Calculated properties

Task: estimate the the study of doping limits (r²SCAN+rVV10, against HSE06's band edges) result for MgIn2SnAs4 (I-42m, #121).
Answer: n-type doping limit below the conduction band minimum -0.186 eV and E_F − E_V at the p-type doping limit 0.55 eV